Calculated properties

GaNbScC (P6̄m2) by r²SCAN -> ΔE_f -0.67 eV atom⁻¹
Re₂N (P3̄1m) by r²SCAN -> compression modulus 354 GPa; vs experiment: Re2N (phase not stated): bulk modulus = 401 GPa
Cu₂SrGeS₄ (P3₂21) by r²SCAN -> r2SCAN-BTE κ_l ∥ a at 300 K 1.77 W/m-K, b-axis κ_l at T = 300 K obtained by solving the BTE with the r²SCAN functional 1.77 W/m-K, lattice thermal conductivity along the c axis at 300 K (BTE, r2SCAN) 1.66 W/m-K, phonon mean free path at 50% cumulative lattice thermal conductivity at 300 K (BTE, r2SCAN) 50.7 nm, isotope-pure κ_ph at T = 300 K, averaged over directions (BTE, r2SCAN) 1.74 W/m-K, four-phonon contribution to the total scattering rate of heat-carrying phonons at 300 K (BTE, r2SCAN) 8.1 %
GaVO4 (I-4) by r²SCAN -> electronic dielectric permittivity ε_el (r2SCAN meta-GGA) 2.80
Sc₂Cu₂CaO₆ (I4/mmm) by r²SCAN+U with the gap of HSE06, with independent particles -> imaginary part of the film's refractive index at 193 nm 0.98, index of refraction of the film at 193 nm 2.43
Cu₃Er₂RbS₅ (Cmcm) by r²SCAN (remark: 4f moments left out) -> net spin moment 0.00 Bohr magnetons per atom
Co₆WTa (P6̄m2) by r²SCAN (remark: the magnetic order is undecided) -> largest site-resolved magnetic moment 1.18 Bohr magnetons, magnetization 0.00 T, absolute value of the spin polarization at E_F 0.00 %, magnetic energy difference ΔE = E_other − E_FM (lowest-energy other order) -2 meV per magnetic atom
Al2SbP (I-42d) by r²SCAN, Reuss's bound at 300 K -> r2SCAN Reuss-averaged bulk modulus at 300 K 69.5 GPa
PbSn(BO3)2 (R-3) by HSE -> net spin moment 0.00 Bohr magnetons per atom
MnLaSbO₆ (P3̄1c) by HSE -> calculated smallest direct band-gap energy E_g,dir 4.38 eV, calculated energy gap including spin-orbit interaction 4.37 eV
A15 PtNb₃ (Pm3̄n) by r²SCAN -> rms Fermi velocity 1.84 10⁵ m/s, a-axis plasma energy ħω_p 2.72 eV, b-axis plasma frequency 2.72 eV, c-axis plasma energy ħω_p 2.72 eV
Be4Se3S (P-4m2) by r²SCAN+rVV10 -> net spin moment 0.00 Bohr magnetons per atom
Zr₂Cd₃O₇ (Cmc2₁) by HSE -> calculated VBM–CBM gap 3.60 eV
ZrGeO₄ (I4₁/a) by phonons at Γ and the response to a field (r²SCAN) -> DC dielectric constant specified in the AMSET settings 17.1, effective POP energy 73 meV
Ga₂BaI₆ (R3) by r²SCAN+rVV10 -> mass density 4.41 g/cc, decomposition energy ΔE_d (compound minus competing phases) 5 meV per atom, cohesive energy per atom 2.92 eV atom⁻¹
HgMg₂Te₃ (P3m1) by r²SCAN -> ΔE_f -0.77 eV atom⁻¹